In-Ga-Zn oxide (amorphous, 1:1:2 metal atomic ratio), O atom (bonded to 1 Ga and 2 Zn; to 1 Ga and 3 Zn without the defect; 1.61 Å from the defect) at interstitial H (charge +1; as a hydroxyl; nearest metals Zn at 2.2 Å, Zn at 2.4 Å, Zn at 2.5 Å, Ga at 2.5 Å and In at 2.7 Å); LAK on r2SCAN geometries (remark: such values missed their lab check; a learned potential made the glass); quadrupole coupling C_Q of ¹⁷O: 3.86 MHz